Simulation summary

When monoclinic Sn$_3$Ge$_2$ (space group Cm) is calculated with DFT (PBE), the calculated energy of the lowest unoccupied state relative to the highest occupied state is 0.000 eV.